First-principles data

We ran PET-OMat-S (machine-learned potential) on a neutral Ar interstitial in MgAgZn2Se4 (I-42m) (32-atom cell, from the pure elements) (remark: doubtful: the cells may differ in a second way, such as a distortion that only some of them made, so their differences needn't come from the stated change) and found that its defect formation energy is 1.4 eV.
When W substituting for Mo (site 2 of 4) in Mo2Ru3Co2 (P3m1) (8.33% W) is calculated with PBEsol, the lattice constant a is 2.688 Å, the c-axis length is 29.48 Å, the ⟨dNN⟩ (dopant site, 12-fold coordination) is 2.739 Å and the volumetric strain based on volume per atom is 0.129 %.
When rhombohedral IrKSe2(11-20) (R-3m) (7.7-Å-thick slab) is calculated with PBEsol, the electron affinity is 3.3 eV.
When Ni4GeSi3 (Pmn21) is calculated with PBEsol, the heat of formation is -0.5 eV atom⁻¹.